First-principles data

formula, method, remark, density [g/cm³]
(SiO2)0.671(Y2O3)0.22(CaO)0.11 glass, r²SCAN+rVV10, a learned potential made the glass, 3.55